According to linear response in r2SCAN, C1 Ho1 Ru2 Si1 (space group No. 63) has an electron-phonon coupling parameter λ_el-ph of 0.40. According to linear response in r2SCAN, Zr2Mo2C3 (space group R-3m) has an electron-phonon coupling parameter λ_el-ph of 0.74. At the linear response in r2SCAN level, Ca1 Zn5 (space group No. 191) shows an electron-phonon coupling parameter λ_el-ph of 0.44. According to linear response in r2SCAN, Ba3 Cl1 O2 (space group No. 164) has an electron-phonon coupling parameter λ_el-ph of 0.49.